DFT results

[PBEsol ΔSCF on r2SCAN+rVV10 geometries] a-SiO2 with OH coverage of 4.1 nm⁻², C atom (in C4H12N, which has no bond to the surface; bonded to 3 H and C; 2.0 Å below the adsorbate-free surface's top heavy atom) of reacted HNEt2 (turned into C4H12N (with H from the slab, with no bond to the surface)), adsorbate coverage of 0.69 per nm² (remark: its lab check passed, but had no case like this; one small patch, and a learned potential made the glass; the surface is metastable, as it has a lower form; other products may be lower): C 1s BE (vs. E_vac of the adsorbate-free surface, one-point calibration to experiment) = 290.33 eV
[r2SCAN ΔSCF on r2SCAN+rVV10 geometries] clean (0001) surface of ruthenium, C atom (bonded to 3 H and Al, and to Ru of the surface; C-Al 2.01 Å, C-surface Ru 2.54 Å; one of 2 alike) of intact adsorbed AlMe3, adsorbate coverage of 0.99 per nm² (remark: its lab check passed, but had no case like this; at best metastable, as a reacted form is lower): binding energy of the C 1s photoemission line (zero at the Fermi level, calibrated using one measured line) = 283.45 eV
[HSE06 ΔSCF on r2SCAN+rVV10 geometries] hydroxylated monoclinic HfO2(-111) surface (2.3 terminal OH/nm², 2.3 bridging OH/nm²), C atom (in C6H17HfN2O; bonded to 3 H and C; one of 2 alike) of the adsorbed product of the step O-Hf(NEtMe)3* + H2O → O-Hf(NEtMe)2(OH)* + HNEtMe (earlier: Hf(NEtMe)4 binds at O-H and loses NEtMe as HNEtMe), adsorbate coverage of 0.76 per nm² (remark: its lab check passed, but had no case like this; the product may have lower forms): C 1s BE (vs. E_vac of the adsorbate-free surface, one-point calibration to experiment) = 290.04 eV
[r2SCAN ΔSCF on r2SCAN+rVV10 geometries] clean (0001) surface of cobalt, C atom (in C4H4S; bonded to H and C, and to 3 Co of the surface) of reacted thiophene (rearranged), adsorbate coverage of 1.19 per nm² (remark: its lab check passed, but had no case like this; other products may be lower): binding energy of the C 1s photoemission line (zero at the Fermi level, calibrated using one measured line) = 283.58 eV
[r2SCAN ΔSCF on r2SCAN+rVV10 geometries] H-terminated Si(100)-(2×1) (one H per dimer atom), C atom (in C3H6O2; bonded to 2 H and 2 C) of reacted EtCOOH (inserted into a surface Si-Si bond), adsorbate coverage of 0.85 per nm² (remark: other products may be lower): C 1s BE (vs. E_vac of the adsorbate-free surface, one-point calibration to experiment) = 289.71 eV
[RPBE ΔSCF on r2SCAN+rVV10 geometries] bare Mo(110), C atom (bonded to 3 F and C; C-F 1.34 to 1.36 Å, C-C 1.51 Å) of intact adsorbed hexafluoroacetylacetone (enol), coverage 0.89 per nm² (remark: its lab check passed, but had no case like this): binding energy of the C 1s photoemission line (zero at the Fermi level, calibrated using one measured line) = 291.31 eV
[RPBE ΔSCF on r2SCAN+rVV10 geometries] bare RuAl(110), C atom (bonded to 3 H and N; one of 6 alike) of intact adsorbed ZrCp(NMe2)3, coverage 1.00 per nm² (remark: its lab check passed, but had no case like this): binding energy of the C 1s photoemission line (zero at the Fermi level, calibrated using one measured line) = 285.47 eV
[PBEsol ΔSCF on r2SCAN+rVV10 geometries] bare, unpassivated (0001) surface of the α polymorph of Al2O3, C atom (in CH3Zn; bonded to 3 H and Zn) of reacted ZnMe2 (split into CH3Zn (on O) and CH3 (on Al)), adsorbate coverage of 0.73 per nm² (remark: its lab check passed, but had no case like this; other products may be lower): C 1s BE (vs. E_vac of the adsorbate-free surface, one-point calibration to experiment) = 288.17 eV